First-principles data

1. TaPt3TeSe7, Ta_{Pt}[0] (next to 6 Se) in a sheet, supercell of 36 atoms: r2SCAN+SOC D(E) averaged from about 0.4 eV below to about 0.4 eV above EF 0.143 states/eV per atom
2. Ti2Mo2AlC3 (space group P3m1): rev-vdW-DF2 D(E) averaged from about 0.4 eV below to about 0.4 eV above EF 0.417 states/eV per atom